DFT results

Formula	Symmetry	System	Theory	Remark	Magnetic moment [μB per atom]
intermetallic Cr6Rh5Pt	Immm	-	v2-sregTM	doubtful: the cells may be in different spin or electronic states, so their differences needn't come from the stated change	0.20
silver cobalt nickel fluoride AgCo2NiF8	-	(010)-cut slab, about 10 Å thick (on the ordered crystal's own axes), with Br for the outermost F	PBEsol	-	0.73
CoPt3	R-3m	(11-20) surface, 5.4 Å film	r2SCAN	-	0.83
intermetallic ZrTiSn	I4/mmm	(100) surface, 5.9 Å film	HSE06	doubtful	0.58
HfTaMn2	P4/mmm	(110) surface, 8.7 Å film	PBEsol	-	0.46
CrGaSe3	P21/m	-	BEEF-vdW	-	0.60
BaMnAs2O8	C2/m	(100) surface, 12.1 Å film	HSE06	not the ground state	0.14
CsKNaUCl6	F-43m	-	PBEsol+SOC	-	0.26